Computed values

ωB97M-V//ωB97X-D3(BJ) run on gaseous Pt(C2Me2)(CO)2, name: (2-butyne)dicarbonylplatinum finished: C 2p contribution to the hole orbital after ionisation without geometry relaxation = 60 %, Pt 5d contribution to the hole orbital after ionisation without geometry relaxation = 28 %, H 1s contribution to the hole orbital after ionisation without geometry relaxation = 6 %, O 2p contribution to the hole orbital after ionisation without geometry relaxation = 4 %, hole-orbital RMS radius (vertical ionisation) = 1.9 Å
PBE0-D3(BJ)/SMD//B3LYP-D4 run on Si-Si bond-breaking attack of OH⁻(aq) on the Si(OH)3-Si(SiH3)3 cluster model of silicon, associative pathway, 3 additional explicit waters, etchant concentration 1 mol/L (remark: this method missed its lab check; the change with temperature is unreliable) finished: common logarithm of the transition-state theory (TST) rate per bond per second in 1 molar etchant at 80 °C = 3.3
DFT (r2SCAN) run on In-Ga-Zn oxide (amorphous, 2:1:3 metal atomic ratio), O atom (bonded to 4 Zn; 3.24 Å from the defect) at interstitial H (charge -1; as H on metal; nearest metals Zn at 1.6 Å, In at 1.9 Å, In at 3.1 Å, In at 3.3 Å and Zn at 3.5 Å) (remark: such values missed their lab check; a learned potential made the glass; usually not the lowest form at this charge) finished: ¹⁷O quadrupole coupling constant (C_Q) = -1.15 MHz, quadrupolar asymmetry = 0.88
harmonic transition-state theory on r2SCAN+rVV10//rev-vdW-DF2 run on the reaction WOCl4* → WCl4* + O* on Si-terminated tetragonal WSi2(112) precovered with 14.5 Si per nm², 1.24 nm² cell (remark: the same calculation in rev-vdW-DF2 missed its lab check on clean surfaces' barriers; the barrier may be too high, as the path starts above the reactants' lowest state; the saddle has no imaginary mode on a rigid slab; the search may have missed a lower arrangement of the layer; further bonds break past the saddle) finished: log10 of the reaction probability per gas-surface collision at 300 °C = 0.0
r2SCAN+rVV10//rev-vdW-DF2 run on Ru(dmbd)(CO)3 adsorbed on Ru(10-15) precovered with 5.9 O per nm², 1.69 nm² cell, dmbd: 2,3-dimethylbutadiene (remark: the same calculation in rev-vdW-DF2 missed its lab check on clean surfaces; the search may have missed a lower arrangement of the layer) finished: adsorbate binding energy (negative = attractive) = -3.85 eV
binary-encounter-Bethe (BEB) theory on G0W0 levels//ωB97X-D3(BJ) run on gaseous BaF2, name: barium difluoride (remark: not checked against measurements; too low, as an outer core shell is left out) finished: total ionisation cross section σ_ion for 12 eV electrons = 0.117 Å², total ionisation cross section σ_ion for 15 eV electrons = 1.05 Å², total ionisation cross section σ_ion for 20 eV electrons = 2.42 Å², total ionisation cross section σ_ion for 30 eV electrons = 4.18 Å², total ionisation cross section σ_ion for 50 eV electrons = 5.78 Å², total ionisation cross section σ_ion for 70 eV electrons = 6.30 Å²
G0W0@ωB97X-D3(BJ)//ωB97X-D3(BJ) run on gaseous CHI, name: iodomethylene (remark: a ground state's spin is unsure) finished: binding energy of occupied level 1, counted from the highest, with levels of like energy grouped = 9.2 eV, binding energy of occupied level 2, counted from the highest, with levels of like energy grouped = 11.3 eV, binding energy of occupied level 3, counted from the highest, with levels of like energy grouped = 11.3 eV, binding energy of occupied level 4, counted from the highest, with levels of like energy grouped = 13.9 eV, binding energy of occupied level 5, counted from the highest, with levels of like energy grouped = 19.7 eV
harmonic transition-state theory on optB88-vdW//rev-vdW-DF2 run on reaction Ni(Me-amd)2* → Ni(Me-amd)* + Me-amd* on Ni(111), Me-amd: N,N'-dimethylacetamidinate (remark: the same calculation in rev-vdW-DF2 missed its lab check on barriers; the barrier may be too low, as DFT didn't follow the whole path) finished: log10 k_fwd (s⁻¹) at 200 °C = 6.5, log10 k_fwd (s⁻¹) at 300 °C = 8.1, log10 k_fwd (s⁻¹) at 400 °C = 9.2, base-10 logarithm of the per-site reverse rate constant in s⁻¹ at 300 °C and unit coverages = 6.6, log10 of the reaction probability per gas-surface collision at 300 °C = 0.0